Calculated properties

formula & symmetry & system & method & remark & result & lab value \\
\hline
ZrSn$_{2}$O$_{6}$ & No. 162 & interstitial Al atom & a hydrogen-like model (on r2SCAN's band mass) & a hydrogen-like estimate & defect donor level below the conduction band edge 0.02 eV & - \\
CaPd4Sb2 & P42/mnm & - & r²SCAN & - & bulk modulus B$_{0}$ 111 GPa & - \\
Co$_{3}$Ni$_{5}$ & No. 10 & - & r²SCAN & - & magnetization M 1.15 μ_B/atom & - \\
wurtz-stannite Ag$_{2}$HgGeS$_{4}$ & - & - & r²SCAN & - & volumetric mass density 5.53 g/cm3; energy relative to competing phases -6 meV per atom; atomisation energy per atom 3.02 eV/atom & Ag2HgGeS4 (orthorhombic): density = 5.629 g/cm³ (calculated from X-ray cell) \\
ZnIn2SnN4 & I-42m & - & HSE & - & calculated band-gap energy 0.80 eV & - \\
SbAsS$_{3}$ & No. 62 & - & an optimally tuned hybrid (PBE-based) & - & tuned short-range Fock exchange fraction α 21.8 %; mean-square spread of the Wannier orbital chosen for optimal tuning 2.69 Å² & - \\
Al$_{5}$As$_{3}$S$_{3}$ & No. 25 & - & r2SCAN+rVV10 & - & bulk modulus B$_{0}$ 54 GPa & - \\
K$_{2}$HfSe$_{3}$ & No. 12 & (10-1)-oriented surface & r2SCAN+rVV10 & - & valence band maximum below the vacuum level 4.83 eV & - \\
SrIr2O6 & Pnma & (301) surface & r²SCAN & - & surface energy per unit area 1.12 J/m^2 & - \\
Y16Rh15In & Fm-3m & (210) surface & r²SCAN & - & surface energy per unit area 1.41 J/m^2 & - \\
half-Heusler TiPdSn & F-43m & - & r²SCAN & - & ion-clamped dielectric constant (r²SCAN) 21.50 & - \\
GdFe$_{2}$Si$_{2}$ & No. 139 & - & r²SCAN & - & bulk modulus B$_{0}$ 126 GPa & - \\
SrAu$_{2}$P$_{4}$ & No. 70 & - & r²SCAN & - & enthalpy of formation -0.51 eV/atom & - \\
Hg$_{2}$Sn$_{3}$Se$_{8}$ & No. 12 & - & HSE & - & calculated band-gap energy 0.82 eV & - \\
PZN (Pb$_{3}$ZnNb$_{2}$O$_{9}$) & No. 8 & - & DD-r2SCANH with spin-orbit coupling & - & offset of the lowest direct gap above the band gap computed with DD-r²SCANH 0.21 eV & - \\
BaMg$_{6}$Ag$_{4}$ & No. 187 & (0001)-oriented surface & r²SCAN & - & surface energy per unit area 0.76 J/m^2 & - \\
V10Ge3Si3 & Fmm2 & (011) surface & r²SCAN & - & surface energy per unit area 2.24 J/m^2 & - \\
MgNi$_{7}$S$_{16}$ & No. 148 & - & r²SCAN & - & volumetric mass density 4.14 g/cm3; energy relative to competing phases 12 meV per atom; atomisation energy per atom 3.90 eV/atom & - \\
Bi4As3Se & Pm & - & r2SCAN+rVV10 & - & bulk modulus B$_{0}$ 46 GPa & - \\
YCrB$_{4}$ & No. 55 & - & r²SCAN & - & magnetization M 0.00 μ_B/atom & - \\
beta-NaFeO2-type zinc germanium dinitride & - & C-on-N substitution & r2SCAN+rVV10, against HSE06's band edges & - & distance of the deepest charge transition level from the closer band edge 1.50 eV; depth of the impurity acceptor level above the top of the valence band 1.50 eV & - \\
Zr$_{2}$GaSi & No. 38 & - & r²SCAN & - & elastic shear modulus 88 GPa; E 216 GPa & - \\
CdInPS & No. 24 & - & r²SCAN & - & atomic volume 25.7 Å^3/atom & - \\
Ti2CN & R-3m & interstitial He & GGA-PBEsol & - & single-atom helium binding energy in the host -4.89 eV; volume occupied by a single inserted He atom 6.0 Å³; total magnetic moment of the cell with one extra He atom relative to the pristine cell 0.00 μB & - \\
Zr$_{4}$V$_{4}$Ni$_{3}$Ru & No. 38 & - & r²SCAN & the magnetic order is undecided & magnetization M 0.26 μ_B/atom & - \\
Mn$_{3}$CoSi$_{4}$ & No. 146 & - & GGA-PBEsol & - & volumetric mass density 6.36 g/cm3; energy relative to competing phases 18 meV per atom; D(E$_{F}$) 0.68 per eV per atom & - \\
AgAsSe$_{2}$ & No. 166 & - & r2SCANh & - & magnetization M 0.00 μ_B/atom & - \\
Sc$_{3}$SbTe$_{2}$ & No. 71 & - & r2SCAN+rVV10 & - & elongation of the Wulff shape 1; equilibrium crystal shape (ECS) flatness 1.02; weighted surface energy of the Wulff shape 0.60 J/m^2; 5 nm particle formation energy -1.130 eV/atom; sphericity Ψ of the equilibrium particle shape 0.82 & - \\
Ca$_{2}$CdAs$_{2}$ & No. 8 & - & r²SCAN & - & lowest antisite pair formation energy 0.83 eV & - \\
sodium hexafluoroarsenate(V) (NaAsF$_{6}$) & No. 225 & (100)-oriented surface & band alignment in G0W0 (on r2SCAN's bands) & - & G₀W₀ ionisation potential (IP) 13.59 eV; electron affinity χ of the lowest-energy surface from G_0W_0 1.84 eV & - \\
CuPdSe$_{2}$ & No. 12 & - & r2SCAN+rVV10 & - & elastic shear modulus 24 GPa; E 64 GPa & - \\
HfNbC2 & R-3m & (10-14) surface & r²SCAN & - & CO adsorption energy (r2SCAN) -0.796 eV & - \\